formula; case; theory; remark; result
Si vacancy near the interface of SiO2 on 4H-SiC(11-20); distance to interface 2: 5.3 Å, within 4H-SiC, site coordination: 4 C; TASK; "one site in one model; the same calculation in HSE06 missed its lab check"; "thermodynamic charge-state transition energy (-1/-2) measured from the valence band top of 4H-SiC 1.93 eV; thermodynamic charge-state transition energy (-2/-3) measured from the valence band top of 4H-SiC 2.51 eV"
interstitially incorporated H close to where the Al₂O₃ film meets the 4H-SiC(0001) substrate; 5.2 Å into the 4H-SiC from interface 1, the Si face, (0001), of 4H-SiC against Al2O3, bonded to 1 C + 1 Si at charge +1, bonded to 4 Si at charge -1; r2SCAN meta-GGA; "one site in one model; a metastable level in HSE06; the same calculation in HSE06 missed its lab check"; "thermodynamic charge-state transition energy (+1/0) measured from the valence band top of 4H-SiC 2.00 eV; thermodynamic charge-state transition energy (0/-1) measured from the valence band top of 4H-SiC 0.76 eV"